Simulation summary

- B1 CdO, +1.6% biaxial strain in (001), no Poisson relaxation: HSE06 energy difference ΔE with respect to the unstrained lattice 6.234 meV atom⁻¹, mean in-plane normal stress in the tension-positive convention 4.582 GPa
- Al3P2As (space group Imm2), +1.5% biaxial strain parallel to (100): mBEEF energy difference ΔE with respect to the unstrained lattice 5.316 meV atom⁻¹, mean in-plane normal stress in the tension-positive convention 2.689 GPa
- wurtzite CdTe (space group P63mc), under uniaxial strain of -1% in the [0001] direction: r2SCAN energy difference ΔE with respect to the unstrained lattice 0.595 meV atom⁻¹, uniaxial tensile stress (negative in compression) -0.538 GPa
- Rb3TlCl4 (space group I4/mmm), +1.5% biaxial strain parallel to (100): PET-OMat-S (machine-learned potential) energy difference ΔE with respect to the unstrained lattice 1.831 meV atom⁻¹, mean in-plane normal stress in the tension-positive convention 0.504 GPa
- Ga2NP (space group R3m), +1.5% biaxial strain parallel to (0001): LDA energy difference ΔE with respect to the unstrained lattice 4.950 meV atom⁻¹, mean in-plane normal stress in the tension-positive convention 3.315 GPa
- Na2SiSeO6 (space group R3), +2.25% biaxial strain parallel to (11-20): r2SCAN+D4 energy difference ΔE with respect to the unstrained lattice 7.124 meV atom⁻¹, mean in-plane normal stress in the tension-positive convention 4.678 GPa
- alpha-B (space group R-3m), +1.5% uniaxial strain along [11-20], other dimensions held: PBEsol energy difference ΔE with respect to the unstrained lattice 2.174 meV atom⁻¹, uniaxial tensile stress (negative in compression) 6.523 GPa
- TiTaNbIr (space group F-43m), -1% biaxial strain in the (001) plane: PET-MAD-S 1.6 (machine-learned potential) energy difference ΔE with respect to the unstrained lattice 3.077 meV atom⁻¹, mean in-plane normal stress in the tension-positive convention -3.032 GPa
- PdF4 (space group Fdd2), +2.4% biaxial strain in (001), no Poisson relaxation: optB88-vdW energy difference ΔE with respect to the unstrained lattice 5.247 meV atom⁻¹, mean in-plane normal stress in the tension-positive convention 2.881 GPa
- InAlP2 (space group P3m1), -0.75% uniaxial strain along [0001]: r2SCAN energy difference ΔE with respect to the unstrained lattice 0.609 meV atom⁻¹, uniaxial tensile stress (negative in compression) -1.120 GPa
- H3SBr (space group R3m), +3% uniaxial strain along [1-100], other dimensions held: PBEsol+D4 energy difference ΔE with respect to the unstrained lattice 1.690 meV atom⁻¹, uniaxial tensile stress (negative in compression) 1.184 GPa
- MgZn3O4 (space group P3m1), +0.75% uniaxial strain along [0001]: rigid-ion Morse (force field) energy difference ΔE with respect to the unstrained lattice 0.182 meV atom⁻¹, uniaxial tensile stress (negative in compression) 0.674 GPa
- Bi2Te2O7 (space group C2/m), under uniaxial strain of +2% in the [100] direction: r2SCAN energy difference ΔE with respect to the unstrained lattice 2.095 meV atom⁻¹, uniaxial tensile stress (negative in compression) 2.037 GPa
- SrOs2O6 (space group P-31m), +1.5% biaxial strain in the (0001) plane, other dimensions held: PBEsol energy difference ΔE with respect to the unstrained lattice 6.907 meV atom⁻¹, mean in-plane normal stress in the tension-positive convention 5.226 GPa
- Sn6Si3Ge (space group R3m), under uniaxial strain of +1% in the [11-20] direction: PBEsol energy difference ΔE with respect to the unstrained lattice 0.744 meV atom⁻¹, uniaxial tensile stress (negative in compression) 0.824 GPa
- Al3B2P3As2 (space group R3m), +1.5% biaxial strain in (0001), no Poisson relaxation: MACE-MPA-0 (machine-learned potential) energy difference ΔE with respect to the unstrained lattice 5.628 meV atom⁻¹, mean in-plane normal stress in the tension-positive convention 3.222 GPa
- GeBiTe3 (space group R-3), +4.5% uniaxial strain along [1-100]: r2SCAN+D3(BJ) energy difference ΔE with respect to the unstrained lattice 8.946 meV atom⁻¹, uniaxial tensile stress (negative in compression) 1.846 GPa
- Rb2AsOF5 (space group I4mm), -0.5% biaxial strain in the (110) plane: PBEsol energy difference ΔE with respect to the unstrained lattice 0.076 meV atom⁻¹, mean in-plane normal stress in the tension-positive convention -0.140 GPa
- Cd4S3Te (space group Cm), under uniaxial strain of -1% in the [100] direction: N12 energy difference ΔE with respect to the unstrained lattice 0.528 meV atom⁻¹, uniaxial tensile stress (negative in compression) -0.491 GPa
- stannite Cu2HgGeS4, [001], [110] shear strain component = +1.12%: r2SCAN+SOC energy difference ΔE with respect to the unstrained lattice 0.305 meV atom⁻¹, shear stress τ 0.441 GPa
- rutile GeO2, [001], [110] shear strain component = +4.5%: HSE06 energy difference ΔE with respect to the unstrained lattice 9.294 meV atom⁻¹, shear stress τ 7.130 GPa
- w-BN (space group P63mc), -2.4% uniaxial strain along [1-100]: BLYP energy difference ΔE with respect to the unstrained lattice 10.28 meV atom⁻¹, uniaxial tensile stress (negative in compression) -22.51 GPa
- In3AlP4 (space group R3m), [11-20], [0001] shear strain component = +2.25%: MACE-MPA-0 (machine-learned potential) energy difference ΔE with respect to the unstrained lattice 1.074 meV atom⁻¹, shear stress τ 0.611 GPa
- Ca2SSe (space group P4/mmm), -1.5% biaxial strain parallel to (001): PBEsol energy difference ΔE with respect to the unstrained lattice 5.102 meV atom⁻¹, mean in-plane normal stress in the tension-positive convention -2.348 GPa
- K2TlCl3 (space group Immm), +1.5% biaxial strain in (100), no Poisson relaxation: SevenNet-0 (machine-learned potential) energy difference ΔE with respect to the unstrained lattice 1.669 meV atom⁻¹, mean in-plane normal stress in the tension-positive convention 0.527 GPa
- 1T-HfSe2 (space group P-3m1), -1% uniaxial strain along [0001]: rev-vdW-DF2 energy difference ΔE with respect to the unstrained lattice 0.377 meV atom⁻¹, uniaxial tensile stress (negative in compression) -0.426 GPa
- Mg2CdZn3O6 (space group P3m1), -0.8% biaxial strain in the (10-10) plane: r2SCAN energy difference ΔE with respect to the unstrained lattice 1.292 meV atom⁻¹, mean in-plane normal stress in the tension-positive convention -2.591 GPa
- trirutile MgBi2O6, -1% biaxial strain parallel to (001): PBEsol energy difference ΔE with respect to the unstrained lattice 1.661 meV atom⁻¹, mean in-plane normal stress in the tension-positive convention -2.101 GPa
- LuInSe2 (space group R3m), +1% biaxial strain in the (0001) plane: PBEsol energy difference ΔE with respect to the unstrained lattice 1.244 meV atom⁻¹, mean in-plane normal stress in the tension-positive convention 0.748 GPa
- Cd2Zn3Te5 (space group I-4m2), [100], [001] shear strain component = +2.4%: bond-order (force field) energy difference ΔE with respect to the unstrained lattice 1.514 meV atom⁻¹, shear stress τ 0.662 GPa
- Cs4TlCl5 (space group I4), under uniaxial strain of +2.4% in the [100] direction: r2SCAN+SOC energy difference ΔE with respect to the unstrained lattice 1.362 meV atom⁻¹, uniaxial tensile stress (negative in compression) 0.446 GPa
- GeC (space group R-3m), +1.5% biaxial strain parallel to (10-10): PBEsol energy difference ΔE with respect to the unstrained lattice 6.658 meV atom⁻¹, mean in-plane normal stress in the tension-positive convention 5.852 GPa